- Mo3CrAl2C2 (P3m1): SevenNet-0 (machine-learned potential) average volume per atom 13 Å^3/atom
- HfTaW2Ge2 (P4mm): vdW-DF-cx average volume per atom 17 Å^3/atom